DFT results

Task: estimate the r2SCAN+SOC result for Ir4RuSc6 (space group Immm).
Answer: formation enthalpy -0.95 eV atom⁻¹

Task: estimate the TASK result for AlErNi (space group P-62m).
Answer: density of electronic states g(E) within roughly 0.2 eV on either side of the Fermi level 0.981 states/eV per atom, near-E_F spin polarization -29.68 % and maximum site-projected spin moment 2.817 μB